Calculated properties

## the gas-phase dissociative electron attachment e⁻ + SiMe2F(NHSiMe3) → SiMe2F⁻ + NHSiMe3
ωB97M-V//ωB97X-D3(BJ) results
remark: not checked against measurements
thermodynamic threshold energy at 0 K: 3.99 eV

## the gas-phase dissociative electron attachment e⁻ + CH2OH → HOCH + H⁻, parent molecule: hydroxymethyl radical
PBE0-D3(BJ)//ωB97X-D3(BJ) results
remark: not checked against measurements
thermodynamic threshold energy at 0 K: 3.08 eV

## gas-phase dissociative ionization e⁻ + Si(NEtMe)(OMe)3 → Si(NEtMe)(OMe)2 + OCH3⁺ (rearranged) + 2 e⁻
r2SCAN-D4//ωB97X-D3(BJ) results
remark: not checked against measurements
thermodynamic threshold energy at 0 K: 12.32 eV

## IrF2(OH)⁻ formation by electron attachment to gas-phase IrF3(OH) with loss of a neutral fluorine atom
CCSD(T)//ωB97X-D3(BJ) results
remark: not checked against measurements
thermodynamic threshold energy at 0 K: 1.04 eV